PBEsol predicts that the (001) surface of ZrSi2 in Cmcm (7.3 Å film) has a density of states within about 0.2 eV of the Fermi energy of 0.393 states/eV per atom. PBE predicts that a film, in (110) orientation, of PtCdPb (about 9 Å thick, with Li for the outermost Cd) (remark: doubtful) has a density of states within about 0.2 eV of the Fermi energy of 0.502 states/eV per atom. PBE predicts that the (111) surface plane of CaF2-type NiSi₂ (6.2 Å film) has a density of states within about 0.2 eV of the Fermi energy of 0.443 states/eV per atom. PW91 predicts that the (111) surface plane of Cu (4.2 Å film) has a density of states within about 0.2 eV of the Fermi energy of 0.351 states/eV per atom. r2SCAN+rVV10 predicts that the (110) surface plane of NaCl-type ScS (9.1 Å film) has a density of states within about 0.2 eV of the Fermi energy of 0.697 states/eV per atom. PBEsol predicts that a film, in (001) orientation, of YS (about 11 Å thick, with Gd for the outermost Y) has a density of states within about 0.2 eV of the Fermi energy of 0.915 states/eV per atom, a spin polarization P close to the Fermi level of -48.33 % and a maximum spin magnetic moment on a single atom of 6.699 μB. PBE predicts that a freestanding sheet of TaAsCl in #160 (2 layers) has a density of states within about 0.2 eV of the Fermi energy of 0.509 states/eV per atom. vdW-DF-cx gives the (001) surface plane of VO₂(R) (4.2 Å film) a density of states within about 0.2 eV of the Fermi energy of 0.357 states/eV per atom, a spin polarization P close to the Fermi level of 98.58 % and a maximum spin magnetic moment on a single atom of 0.738 μB. rev-vdW-DF2 gives YCl in #166 a density of states within about 0.2 eV of the Fermi energy of 1.650 states/eV per atom and an average vF of 0.859 10⁵ m/s. vdW-DF-cx predicts that TiGeSi in Fdd2 has a density of states within about 0.2 eV of the Fermi energy of 0.362 states/eV per atom. PBEsol predicts that the (100) surface plane of MoP₂ in #12 (11.1 Å film) has a density of states within about 0.2 eV of the Fermi energy of 0.385 states/eV per atom. PBEsol predicts that the (112̄0) surface plane of RhPt in #166 (5.5 Å film) has a density of states within about 0.2 eV of the Fermi energy of 2.017 states/eV per atom.